We ran TASK on AgNCO in P21/m (+1% biaxial strain in the (001) plane) and found that its calculated direct band gap is 4.487 eV.

When CsKHgTe in F-43m is calculated with PBEsol, the conduction-band effective mass is 0.32 mₑ.

We ran r2SCAN on Si$_3$C in P3m1 (P = 6 GPa) and found that its volumetric change is -4.613 %.

When GeSbSe$_3$ in R$\bar{3}$ is calculated with r2SCAN+D3(BJ), the cell volume per atom is 26.8 A^3/atom.

When BeHgS$_2$ in R3m is calculated with PBEsol, the B$_0$ is 70 GPa.

When In$_3$Al$_3$P$_5$As in Cm (using the In$_3$Al$_3$P$_5$Sb cell parameters) is calculated with HSE06, the calculated direct band gap is 2.090 eV.

When BiInO3 in Cm is calculated with HSEsol, the calculated band gap is 3.63 eV.

We ran MACE-MPA-0 (machine-learned potential) on Na$_2$CdSnTe$_4$ in I$\bar{4}$ (remark: without LO-TO splitting) and found that its highest-frequency Γ mode without LO–TO splitting is 170 cm⁻¹.

When Ti4Cr in I4/m is calculated with PBEsol, the cell volume per atom is 15.4 A^3/atom.

We ran r2SCAN on Mg$_2$PbSiPAs$_3$ in P1 and found that its hole conductivity effective mass (directional harmonic mean) is 0.249 mₑ.

When Cu2AgC3N3S3 in Cm is calculated with PET-OMAD-S (machine-learned potential), the v$_t$ (polycrystal) is 1.963 km/s and the elastic Debye temperature θ$_D$ is 251.2 K.

We ran r2SCAN on In6P3As2Sb in P-4m2 and found that its frequency of the lowest Γ-point optical mode (negative values denote imaginary frequencies) is 36.25 cm⁻¹, its direction-averaged lattice contribution to the thermal conductivity at room temperature is 16.92 W m⁻¹ K⁻¹, its κ$_L$ perpendicular to c at room temperature is 19.15 W m⁻¹ K⁻¹, its c-axis lattice thermal conductivity at room temperature is 12.46 W m⁻¹ K⁻¹ and its isotopically pure lattice thermal conductivity κ$_{pure}$ at room temperature, averaged over x, y and z is 16.97 W m⁻¹ K⁻¹.

We ran r2SCAN+D3(BJ) on Y$_2$ScInN$_4$ in P4/mmm ((001) biaxial strain, ε = +1.5%) (remark: doubtful: the gap is so narrow that the bands may be crossed or inverted) and found that its calculated direct band gap is 0.130 eV.

When KNa$_2$TlBrCl$_3$ in Pm is calculated with r2SCAN, the cell volume per atom is 28.0 A^3/atom.

When Rh$_2$CdCu$_3$ in Cmmm is calculated with PBEsol, the cell volume per atom is 13.3 A^3/atom.

When MnGa4 in Im-3m (at 8 GPa) is calculated with PBEsol, the cell volume per atom is 15.7 A^3/atom.